| Formula | Symmetry | System | Functional | Remark | Result |
|---|---|---|---|---|---|
| ionization of [In(C5H7O2)(H2O)4]²⁺ in water to H⁺ and the conjugate base [In(C5H7O2)(OH)(H2O)3]⁺ | - | ligand, in any protonation state: acetylacetonate | ωB97M-V/SMD//B3LYP-D4 with 12 explicit outer waters plus a DLPNO-CCSD(T) correction found without them | the same calculation in ωB97M-V/SMD missed its lab check; the method's mean absolute error on like measurements is 1.9 log units | acid dissociation constant (pKa) at 25 °C 4.4 |
| scandium-doped HfO2 in the polar Pca2_1 phase, Sc on 6.25% of cation sites with compensating V_O on 1.56% of O sites | - | (001) film with εxx = εyy = 0% in the film plane, one quasirandom Hf30Sc2O63 supercell, monodomain, index 1 for the long axis, index 3 for the polarization direction relative to fluorite | r2SCAN | not checked against measurements | stiffness matrix element C44 90 GPa; stiffness matrix element C55 86 GPa; stiffness matrix element C66 125 GPa |
| elementary step SiHCl3* → SiHCl2* + Cl* at the Ni/Si-terminated (111) surface of NiSi | - | - | optB88-vdW//rev-vdW-DF2 | the same calculation in rev-vdW-DF2 missed its lab check; a lower path, on which other bonds change too, may exist | activation energy from the adsorbed reactant 0.75 eV; transition-state energy referenced to the vapor-phase reactant 0.25 eV |
| gas-phase reaction MoOF4 + SiCl(OSiH3)3 → Mo(OSi(OSiH3)3)ClF4 | - | second reactant: a molecular model of a chloride; surface modeled: silica | PBE0-D3(BJ)//ωB97X-D3(BJ) | not checked against measurements | ΔH‡(298 K) relative to separated reactants on the singlet surface 108.1 kJ/mol |
| third transition state in the aqueous cleavage of the Si-N bond of Si(NHSiH3)2F-NHSiH3 (a cluster model of silicon nitride) by water (helped by H2PO4⁻) | - | 3 further explicit waters, etchant at 1 mol/L, associative path; at this point: H transfer | B3LYP-D4/C-PCM | - | length of the Si–N bond to the leaving group 1.765 Å; imag. freq. (abs. value) 581 cm^-1 |
| dissociation of adsorbed CH2NH into CH2N* and H* on Si-terminated CoSi2(111) | - | - | optB88-vdW//rev-vdW-DF2 | not checked against measurements | ΔE_rxn (species adsorbed separately) 0.15 eV |
| the gas-phase reaction SnHEt3 → SnEt3 + H | - | - | PBE0-D3(BJ) | - | enthalpy of bond dissociation at 298 K 304.4 kJ/mol; reaction entropy change at 298 K, 1 bar 109 J/(mol K) |
| low-density a-InGaZnO4 (ρ = 4.75 g/cm³) | - | Zn atom (bonded to 4 O at 1.91 to 2.18 Å), defect-free quenched configuration #7 | HSE06 on r2SCAN geometries | such values missed their lab check; a learned potential made the glass | ⁶⁷Zn NQCC (C_Q) 26.7 MHz |
| second intermediate in the aqueous cleavage of the Si-O bond of Si(OSiH3)2F-OSiH3 (a cluster model of SiO2) by water | - | 3 further explicit waters, in pure water, associative path; at this point: adduct | ωB97M-V/SMD//B3LYP-D4 | - | WBI(Si–O_leaving) 0.52; intrinsic atomic orbital (IAO) charge on the Si center 1.90 e; intrinsic atomic orbital (IAO) charge of the departing oxygen -0.98 e |
| gadolinium-doped Hf0.5Zr0.5O2 in the polar Pca2_1 phase, Gd on 6.25% of cation sites with compensating V_O on 1.56% of O sites | - | (111) film with εxx = εyy = 0% in the film plane, one quasirandom Hf15Zr15Gd2O63 supercell, monodomain, index 1 for the long axis, index 3 for the polarization direction relative to fluorite | PBEsol | not checked against measurements | effective thin-film piezoelectric coefficient d33,f (substrate-clamped, along the surface normal) -2.10 pm/V |
| Si dangling bond (backed by two Si and one O) with added F near the interface of SiO2 on Si(001) (model 3) | - | 0.8 Å from interface 2 on the Si side | HISS | one site in one model; the site was built around H, so may be tight; a lower structure may be missing; not checked against measurements | energy of the passivation reaction with respect to free F2 molecules, for a Fermi level at the center of the Si bandgap (negative values exothermic) -5.09 eV; E(products) − E(reactants) for passivation by HF yielding 1/2 H2, with εF at silicon midgap -2.05 eV |
| otherwise clean GaN(11-20) surface | - | reaction NH3(g) + H* → NH2* + H2(g) (exchange with a surface group; the molecule's H atom bonds to the surface group's H atom, and the rest of the molecule stays on the surface) at a surface Ga atom, lateral cell area of 1.14 nm² | r2SCAN+rVV10 | the saddle covers only a later part of the step | ZPE correction to the activation barrier, relative to the adsorbed state -0.19 eV; ZPE correction to the transition state energy, referenced to the separated reactants -0.05 eV |
| SiHCl2 on Si-terminated NbSi2(10-12) | - | - | rev-vdW-DF2 | - | nearest-neighbor distance from adsorbate Si to surface Si 2.33 Å; shortest Si-Nb distance (adsorbate Si, surface Nb) 2.81 Å; shortest H-Nb distance (adsorbate H, surface Nb) 2.02 Å; d(Cl–Si) in the adsorbate 2.07 Å; d(Si–H) in the adsorbate 1.59 Å |
| gaseous SO2Cl⁺ | - | cation of: chlorodioxosulfur | ωB97M-V//ωB97X-D3(BJ) | - | GS spin multiplicity 1 |
| gas-phase dissociative electron attachment e⁻ + TeH(OSiMe3) → Te(OSiMe3) + H⁻ | - | - | CCSD(T)//ωB97X-D3(BJ) | not checked against measurements | thermochemical threshold at 0 K 1.88 eV |
| Cu2O | Pn-3m | N on O's site next to interstitial H, in its lowest form at each charge | DD-r2SCAN | not checked against measurements | Ω_rel at q = 0 1.1 Å³; min. slope of formation energy vs. (001) biaxial tensile strain across orientational variants of the defect, charge 0 -23 meV/%; maximum dE_f/dε over defect orientations for biaxial tensile strain in the (001) plane, charge state 0 9 meV/%; rate of change of the formation energy with uniaxial-stress tensile strain along [110], q = 0, lowest value over orientations -20 meV/%; dE_f/dε for uniaxial stress ∥ [110] (ε > 0 in tension, q = 0, max. over orientations) 11 meV/% |
| gaseous MoMeF4 | - | name: tetrafluoro(methyl)molybdenum | ωB97X-D3(BJ) | - | zero-point vibrational energy 1.229 eV |
| gas-phase dissociative ionization e⁻ + PMe2(iPr) → PMe2⁺ + iPr + 2 e⁻ | - | - | CCSD(T)//ωB97X-D3(BJ) | not checked against measurements | thermochemical threshold at 0 K 10.90 eV |
| bare Ru(0001) surface | - | reaction HfCl4 → HfCl3* + Cl* at a full inhibitor layer of benzenethiol (bound by PhSH → C6H5* + S* + ½ H2; 1.9 per nm²), slab cell with a surface area of 1.57 nm² | r2SCAN+rVV10 | not checked against measurements; a higher saddle may lie on the way; from a constrained structure, not a true saddle; the inhibitors move aside, over an unknown barrier | saddle-point energy relative to the isolated reactants -0.19 eV; activation barrier from the adsorbed state 0.59 eV; ETS(inhibited) − ETS(uninhibited), each at its best site 2.63 eV |
| bare Pt(111) | - | reaction HfCp2Cl2 → Hf(C5H5)2Cl* + Cl* (HfCp2Cl2 = dichlorobis(cyclopentadienyl)hafnium), 1.07 nm² cell | rev-vdW-DF2//r2SCAN+rVV10 | r2SCAN+rVV10 missed its lab check on barriers; a lower, reacted state exists; its electronic state is in doubt; the saddle covers only part of the step; the saddle may be that of another motion | activation barrier from the adsorbed state 0.29 eV |
| gaseous SiF4(NMe3) | - | name: tetrafluoro(trimethylamine)silicon | PBE0-D3(BJ)//ωB97X-D3(BJ) | not checked against measurements; the ion is at best metastable | vertical detachment energy of the anion (weakly bound fragments) 1.66 eV |
| scandium- and molybdenum-doped TiO2 anatase (2 Sc and 1 Mo in place of titanium in 16 formula units) | - | stress-free P-4m2 cell, most stable atomic arrangement found, axes from the ideal anatase unit cell (a ≤ b) | LDA | not checked against measurements | cell parameter a 3.764 Å; lattice constant b 3.764 Å; c 9.599 Å; V/Z 33.99 Å³ |
| gas-phase ion-pair formation e⁻ + WO2Me → W(O)Me⁺ + O⁻ + e⁻ | - | - | CCSD(T)//ωB97X-D3(BJ) | not checked against measurements; some of this molecule's thresholds have a large triples correction | thermochemical threshold at 0 K 13.55 eV |
| initially clean (0001) facet of α-phase Al2O3 with HCl adsorbed to a surface density of 2.9 × 10¹⁴ molecules/cm² | - | removal of one surface atom as AlCl3(g), A = 1.37 nm² per surface cell | RPBE//r2SCAN+rVV10 | not checked against measurements; an upper bound | lowest removal energy found among the sites, with any ligands supplied by the surface 6.22 eV |